DFT results

We ran LAK on r2SCAN geometries on an O atom (bonded to 4 In; 3.24 Å from the defect) at an O vacancy holding two H (charge 0; as two H on metals; the missing O was bonded to 1 In, 1 Ga and 1 Zn; nearest metals Zn at 2.6 Å, In at 2.6 Å, Ga at 2.7 Å, Zn at 2.9 Å and Zn at 3.2 Å) in InGaZnO4 in a low-density amorphous state at 5.53 g/cm³ (remark: such values missed their lab check; a learned potential made the glass) and found that its quadrupole coupling C_Q of ¹⁷O is 2.52 MHz.